Simulation summary

HSE06 predicts that PbPdF₄ (space group I4/mcm) has a calculated direct band gap of 3.38 eV.